{"formula": "alpha-Al2O3", "sg": "R-3c, #167", "case": "Rh interstitial (Rh_i), charge +1, spin 1, about S6 symmetry, nucleus: Al with 6 O at 1.83 to 2.06 Å, 2.84 Å from the atom with the most spin, mean of 6 alike", "xc": "DD-PBE0 on HSE06 geometries", "quadrupole coupling eQVzz/h of ²⁷Al [MHz]": 2.08, "net spin on the atom (in its Voronoi cell) [electrons]": -0.003}
{"formula": "wurtzite AlN", "case": "Au on the Al site (AuAl), charge +2, spin 1, about C3v symmetry, nucleus: Al with 4 N at 1.87 to 1.96 Å, 3.11 Å from the atom with the most spin, mean of 3 alike", "xc": "DD-PBE0 on HSE06 geometries", "quadrupole coupling eQVzz/h of ²⁷Al [MHz]": 6.32, "net spin on the atom (in its Voronoi cell) [electrons]": 0.002}